First-principles data

When an O atom (in a molecule with no bond to the surface; bonded to H and C; accepting 2 H bonds from O, donating an H bond to O) of intact adsorbed EtOH on surface-hydroxylated (0001) α-Al₂O₃ (areal density of bridging OH = 15.3 nm⁻²) (coverage 0.73 per nm²) is calculated with r2SCAN ΔSCF on r2SCAN+rVV10 geometries, the core-level O 1s binding energy (from the vacuum level of the adsorbate-free surface, calibrated to one measured line) is 536.76 eV, the core-level O 1s binding-energy shift (relative to the substrate's own line) is 2.52 eV, the initial-state part of the O 1s shift (relative to the substrate's own line) is 1.62 eV and the final-state (screening) part of the O 1s shift (relative to the substrate's own line) is 0.90 eV.
We ran r2SCAN ΔSCF on r2SCAN+rVV10 geometries on a surface O atom (bonded to H and 2 Hf; accepting an H bond from O, donating an H bond to O; 0.2 Å below the adsorbate-free surface's top heavy atom) beside reacted acetic acid (split into C2H3O2 (on Hf) and H (on O)) on HfO₂(001) (monoclinic, hydroxylated, bridging OH at 7.6 nm⁻²) (coverage 0.95 per nm²) (remark: its lab check passed, but had no case like this; other products may be lower) and found that its core-level O 1s binding energy (from the vacuum level of the adsorbate-free surface, calibrated to one measured line) is 536.43 eV, its core-level O 1s binding-energy shift (relative to the substrate's own line) is 1.13 eV, its initial-state part of the O 1s shift (relative to the substrate's own line) is 0.36 eV and its final-state (screening) part of the O 1s shift (relative to the substrate's own line) is 0.77 eV.
We ran HSE06 ΔSCF on r2SCAN+rVV10 geometries on an O atom (in a molecule with no bond to the surface; bonded to C; accepting 2 H bonds from O) of intact adsorbed EtCOOH on (101) surface of α-cristobalite SiO₂ with a single-silanol density of 4.9 nm⁻² (coverage 0.61 per nm²) (remark: its lab check passed, but had no case like this) and found that its core-level O 1s binding energy (from the vacuum level of the adsorbate-free surface, calibrated to one measured line) is 537.97 eV and its core-level O 1s binding-energy shift (relative to the substrate's own line) is 0.02 eV.
We ran HSE06 ΔSCF on r2SCAN+rVV10 geometries on a surface O atom (bonded to H and 2 Ga, and to Hf of the adsorbate; donating an H bond to O; 1.8 Å below the adsorbate-free surface's top heavy atom) beside the adsorbed product of the step O-H* + Hf(NMe2)4 → O-Hf(NMe2)3* + HNMe2 on hydroxyl-terminated beta-Ga₂O₃ (010) surface carrying 5.8 OH/nm² at terminal sites and 5.8 OH/nm² at bridging sites (coverage 0.73 per nm²) (remark: its lab check passed, but had no case like this; the product may have lower forms) and found that its core-level O 1s binding energy (from the vacuum level of the adsorbate-free surface, calibrated to one measured line) is 537.32 eV and its core-level O 1s binding-energy shift (relative to the substrate's own line) is 1.56 eV.
When an O atom (bonded to 3 Ti at 2.10 to 2.40 Å and 2 Zr at 2.17 to 2.32 Å; 2.9 Å from the defect's centre; 1.5 Å outside the electrode's outer plane that the polarization points away from) at F on O's site (1.3 Å outside the electrode's outer plane that the polarization points away from) in a stack of orthorhombic Hf0.5Zr0.5O2 between TiN(111) electrodes with 5.6 more O per nm² is calculated with r2SCAN ΔSCF (remark: atoms' shifts narrowly missed their lab check; one small model of the interface; the oxide has a head-to-head domain wall; the oxide's binding energies are probably too high), the core-level O 1s binding energy (from the Fermi level, calibrated to one measured line) is 531.45 eV.
We ran RPBE ΔSCF on r2SCAN+rVV10 geometries on a surface O atom (bonded to 3 Ir, and to Ga of the adsorbate; level with the adsorbate-free surface's top heavy atom) beside intact adsorbed GaEt3 on Ir(111)-(2×2)-O (θ = 1/4, fcc sites) (coverage 0.98 per nm²) (remark: its lab check passed, but had no case like this; at best metastable, as a reacted form is lower) and found that its core-level O 1s binding energy (from the Fermi level, calibrated to one measured line) is 530.61 eV.
When an O atom (in C2HF3O2; bonded to C, and to Si of the surface) of reacted CF3COOH (inserted into a surface Si-Si bond) on Si(100)-(2×1):Cl with Cl–Si–Si–Cl dimers (coverage 0.85 per nm²) is calculated with PBEsol ΔSCF on r2SCAN+rVV10 geometries (remark: other products may be lower), the core-level O 1s binding energy (from the vacuum level of the adsorbate-free surface, calibrated to one measured line) is 537.61 eV.
We ran PBEsol ΔSCF on r2SCAN+rVV10 geometries on a surface O atom (bonded to Ru, and to Si of the adsorbate; 0.8 Å above the adsorbate-free surface's top heavy atom) beside reacted SiHCl3 (split into Cl2Si (on O and Ru), H (on Ru) and Cl (on Ru)) on Ru(0001), with a quarter layer of O in hcp hollows (2×2) (coverage 0.99 per nm²) (remark: its lab check passed, but had no case like this; other products may be lower) and found that its core-level O 1s binding energy (from the Fermi level, calibrated to one measured line) is 529.44 eV.
We ran RPBE ΔSCF on r2SCAN+rVV10 geometries on an O atom (in C8H8O2Ru; bonded to C, and to 2 Mo of the surface) of reacted tricarbonyl(1,3-cyclohexadiene)ruthenium (split into C8H8O2Ru (on Mo and O) and CO (on Mo)) on Mo(110) surface with a 1/2 ML (2×1) oxygen overlayer in threefold sites (coverage 0.89 per nm²) (remark: its lab check passed, but had no case like this; other products may be lower) and found that its core-level O 1s binding energy (from the Fermi level, calibrated to one measured line) is 531.70 eV.
We ran RPBE ΔSCF on r2SCAN+rVV10 geometries on an O atom (bonded to 2 Si of the surface; one of 2 alike) of reacted O2 (split into 2 × O (on Si)) on bare NiSi(010), in the setting Pnma, whose b is the shortest axis (coverage 0.89 per nm²) (remark: its lab check passed, but had no case like this; the thin slab distorts; the surface is metastable, as it has a lower form; other products may be lower) and found that its core-level O 1s binding energy (from the Fermi level, calibrated to one measured line) is 530.39 eV.
We ran PBEsol ΔSCF on r2SCAN+rVV10 geometries on an O atom (in CO2; bonded to C; accepting an H bond from O) of reacted CO2 (inserted into a surface Ge-Si bond) on (100) surface of Si₀.₅Ge₀.₅ with each dimer capped by OH at silicon and H at germanium, the groups alternating sides along the row (coverage 0.82 per nm²) (remark: one random arrangement of the alloy; other products may be lower; less sure, as electrons probably drifted into a level that the hole pulls down) and found that its core-level O 1s binding energy (from the vacuum level of the adsorbate-free surface, calibrated to one measured line) is 535.93 eV.
We ran RPBE ΔSCF on r2SCAN+rVV10 geometries on an O atom (bonded to C, and to Cu of the surface) of intact adsorbed HCOOH on clean (111) surface of copper (coverage 1.14 per nm²) and found that its core-level O 1s binding energy (from the Fermi level, calibrated to one measured line) is 532.15 eV.
When an O atom (bonded to C and Hf, and to Si of the surface) of intact adsorbed Hf(OMe)4 on amorphous Si3N4 with 4.3 NH2 and 4.3 NH per nm² (coverage 0.86 per nm²) is calculated with r2SCAN ΔSCF on r2SCAN+rVV10 geometries (remark: its lab check passed, but had no case like this; one small patch, and a learned potential made the glass; the surface is metastable, as it has a lower form), the core-level O 1s binding energy (from the vacuum level of the adsorbate-free surface, calibrated to one measured line) is 536.07 eV.
When an O atom (in Cl3MoO; bonded to Mo, and to 3 Co of the surface) of the adsorbed product of the step MoOCl4 → MoOCl3* + Cl* on clean (0001) surface of cobalt (coverage 1.19 per nm²) is calculated with PBEsol ΔSCF on r2SCAN+rVV10 geometries (remark: its lab check passed, but had no case like this; the product may have lower forms), the core-level O 1s binding energy (from the Fermi level, calibrated to one measured line) is 530.63 eV.
When a surface O atom (bonded to 2 Ga and Zn; 3.1 Å below the surface's top heavy atom) of clean amorphous InGaZnO₄ surface is calculated with PBEsol ΔSCF on r2SCAN+rVV10 geometries (remark: its lab check passed, but had no case like this; one small patch, and a learned potential made the glass), the core-level O 1s binding energy (from the vacuum level, calibrated to one measured line) is 536.50 eV and the core-level O 1s binding-energy shift (relative to the substrate's own line) is 0.41 eV.
When a surface O atom (bonded to 3 Ti; 2.5 Å below the surface's top heavy atom; one of 6 alike) of bare rutile TiO2(110) is calculated with PBEsol ΔSCF on r2SCAN+rVV10 geometries, the core-level O 1s binding energy (from the vacuum level, calibrated to one measured line) is 535.52 eV and the core-level O 1s binding-energy shift (relative to the substrate's own line) is -0.60 eV.